{"formula": "gaseous BiPh⁻", "case": "doublet, anion of: phenylbismuth", "xc": "ωB97X-D3(BJ)", "central atom–ligand distance d(Bi–C) [Å]": 2.264}